Formula, Symmetry, Theory, Result
K2Rb2Sb2Zn, R-3m, r²SCAN+rVV10 shifted to the HSE06 gap, n(0) 2.33; clamped-ion dielectric permittivity ε(∞) 5.42; 589 nm refractive index 2.96; long-wavelength birefringence 0.568; Δn(589 nm) 1.023; photon energy at which the direct absorption coefficient reaches 1 μm⁻¹ 2.09 eV
BaF8Pd2, C2/m, r2SCAN, ⟨V_Bader⟩(Ba) 25.5 Å^3; ⟨V_Bader⟩(Pd) 12.5 Å^3; ⟨V_Bader⟩(F) 15.0 Å^3
Al4CuFe3, P4/mmm, r2SCAN, resistivity–mean free path product along the worst axis 31.3 ×10⁻¹⁶ Ω m²
Co2LaZn, Pmma, r2SCAN, mean atomic volume 18.0 Å^3/atom
PbS4Yb2, Pnma, r²SCAN+rVV10, average Bader charge of Pb 1.05 e; average Bader charge of Yb 1.71 e; average Bader charge of S -1.12 e
Cu3FePt2, Fddd, r2SCAN, mean atomic volume 13.0 Å^3/atom
La3RuSb, Pnma, r²SCAN+rVV10, E_form -0.82 eV per atom
Co3Ga2, P4/mmm, r2SCAN, "relative change in magnetic moment per unit volumetric strain, (dM/M)/(dV/V) 1.43; bulk modulus under hydrostatic loading 180 GPa"